Formula & Symmetry & Functional & Remark & Result \\
\hline
tetragonal Ba$_{2}$Ca$_{2}$P$_{2}$Se & I4/mmm & r²SCAN+rVV10 & - & electron effective mass m$_{n}$* (density of states) 0.46 m_0; effective conduction band density of states (300 K) 7.8e+18 per cm³; gap to the next-higher conduction band 0.76 eV; m$_{h}$* 0.70 m_0; hole DOS mass m$_{dh}$ 2.1 m_0; VB effective density of states at room temperature 7.5e+19 per cm³ \\
cubic Pt-Zn-In compound PtZnIn & F$\bar{4}$3m & r2SCAN & - & perceptual lightness L* 91; a* -2; yellowness (b*) 16; CIE 1976 a,b chroma 16 \\
orthorhombic Ca-Cu-In compound CaCu$_{5}$In$_{7}$ & Imm2 & r2SCAN & - & electronic DOS at the Fermi energy 0.29 per eV per atom \\
monoclinic La-Ir-Cu compound La$_{3}$Ir$_{2}$Cu$_{4}$ & C2/m & r2SCAN & - & ρλ along the worst axis 43.0 ×10⁻¹⁶ Ω m² \\
LaYRu4P4 & P4/mmm & r2SCAN & - & ⟨q$_{Bader}$⟩(La) 1.58 e; ⟨q$_{Bader}$⟩(Y) 1.76 e; ⟨q$_{Bader}$⟩(Ru) -0.27 e; ⟨q$_{Bader}$⟩(P) -0.56 e \\
Rh2IrZn & P4/mmm & r2SCAN & - & Bader volume averaged over Rh sites 14.5 Å³; Bader volume averaged over Ir sites 14.7 Å³; Bader volume averaged over Zn sites 11.1 Å³ \\
monoclinic CeMnCl$_{6}$ (cerium manganese chloride) & C2/m & r²SCAN with spin–orbit coupling & - & magneto-crystalline anisotropy energy density K$_{MCA}$ 0.13 MJ/m³; magneto-crystalline anisotropy energy E$_{MCA}$ 0.18 meV per magnetic atom; μ₀H_a 1.2 T; dimensionless magnetic hardness (κ) 1.49; theoretical maximum energy product 15 kJ/m³; μ₀M_spin 0.27 T \\
hexagonal NbVB$_{4}$ (niobium vanadium boride) & P6/mmm & r2SCAN & - & single-crystal elastic constant C11 660 GPa; single-crystal elastic constant C12 117 GPa; single-crystal elastic constant C13 162 GPa; single-crystal elastic constant C33 470 GPa; single-crystal elastic constant C44 232 GPa \\
monoclinic Cr$_{2}$P$_{4}$O$_{13}$ (chromium(III) tetraphosphate) & P2$_{1}$/c & r²SCAN+U & - & shortest P–O bond length 1.48 Å; shortest Cr–O bond length 1.91 Å \\
monoclinic K$_{3}$Sc$_{2}$SbTe$_{6}$ & C2/m & r²SCAN+rVV10 & - & E_above_hull 1 meV atom⁻¹; atomisation energy per atom 3.61 eV/atom; ρ 4.59 g/cm^3; DFT+SOC formation energy -1.185 eV/atom \\
monoclinic Cu(IO$_{3}$)$_{2}$·2H$_{2}$O & P2$_{1}$/c & r²SCAN+rVV10 shifted to the HSE06 gap & - & absorption threshold for vertical transitions at α = 1 μm⁻¹ 4.13 eV; computed offset of the absorption onset above the band gap 0.09 eV; absorption threshold for vertical transitions at α = 10 μm⁻¹ 5.90 eV; direct contribution to the absorption coefficient at 589 nm 0.00 per μm; ideal solar cell efficiency η (thickness L = 0.5 μm, direct absorption) 0.0 % \\
cubic TbS (terbium monosulfide) & Fm$\bar{3}$m & r2SCAN & - & Tb 5d partial density of states at the Fermi level per eV per Tb atom 0.70; S 3p partial density of states at the Fermi level per eV per S atom 0.078 \\
trigonal BiMgTeO$_{6}$ & P$\bar{3}$1c & r2SCAN & metallic, and in good metals electrons carry most of the heat & bulk/shear modulus ratio 1.78; v$_{l}$ 5.96 km s⁻¹; transverse elastic wave velocity v$_{t}$ 3.38 km s⁻¹; mean sound speed 3.76 km s⁻¹; Θ$_{D}$ 484 K; κ$_{min}$ 1.3 W m⁻¹ K⁻¹ \\
tetragonal Y-Co-Ru-Ga compound YCoRuGa$_{2}$ & I$\bar{4}$m2 & r2SCAN & - & ε′(633 nm) -1.4; optical dielectric constant (imaginary part, 633 nm) 19 \\
rhombohedral MnPt$_{3}$O$_{8}$ (manganese platinum oxide) & R$\bar{3}$m & r²SCAN+rVV10 shifted to the HSE06 gap & - & refractive index perpendicular to the c axis at 589 nm 3.06; n$_{c}$(589 nm) 2.29 \\
CaVSi4O11 & Pna21 & r²SCAN+U & - & largest local spin moment inside an integration sphere 0.71 μB; average spin splitting in the highest 1 eV of occupied states 0.001 eV; mean spin-splitting energy over the first 1 eV of the unoccupied bands 0.002 eV; energy by which the best altermagnetic configuration is favored over the best non-altermagnetic one 0.0 meV per magnetic atom \\
tetragonal Ca$_{2}$HfPt$_{7}$P$_{3}$ (calcium hafnium platinum phosphide) & I$\bar{4}$m2 & r2SCAN & - & ⟨q$_{Bader}$⟩(Ca) 1.45 e; ⟨q$_{Bader}$⟩(Hf) 2.03 e; ⟨q$_{Bader}$⟩(Pt) -0.63 e; ⟨q$_{Bader}$⟩(P) -0.18 e \\
tetragonal AgCoAsO$_{4}$ & I$\bar{4}$ & r²SCAN+U shifted to the HSE06 gap & - & refractive index perpendicular to the c axis at 589 nm 1.83; n$_{c}$(589 nm) 1.79 \\
monoclinic RbSr$_{3}$Br$_{7}$ (rubidium strontium bromide) & C2/m & r²SCAN+rVV10 & - & rubidium 4p occupation number per atom 6.0; DOS-weighted average of E − E$_{VBM}$ over occupied Rb 4p states -9.54 eV; bromine 4p occupation number per atom 5.8; DOS-weighted average of E − E$_{VBM}$ over occupied Br 4p states -1.36 eV \\
orthorhombic Sc$_{2}$Pt$_{5}$Si$_{3}$ (scandium platinum silicide) & Cmc2$_{1}$ & r2SCAN & - & V/N 15.8 A^3/atom \\
MnSn3Te4 & Cmmm & r²SCAN+rVV10 & - & N(E$_{F}$) including spin-orbit coupling 0.006 per eV per atom \\
Cs2AgLaI6 & P-3m1 & r²SCAN with spin–orbit coupling & - & r2SCAN gap with SOC 2.75 eV \\
C24H27N3O8SZn & P1 & r²SCAN+rVV10 & - & size of the S NMR quadrupolar coupling C$_{Q}$ 6.18 MHz; highest-frequency S NQR line 3.10 MHz \\
rhombohedral Sb$_{2}$(SO$_{4}$)$_{3}$ (antimony sulfate) & R$\bar{3}$ & HSE06 & - & computed band gap 5.79 eV \\